Q: What does r2SCAN give for Ti3Cr3SbAs2 (P-62m)?
A: The density ρ is 6.47 g/cc, the signed distance to the hull of all other phases (positive above) is 150 meV/atom, the atomization energy per atom is 4.11 eV/atom and the D(EF) is 0.49 per eV per atom.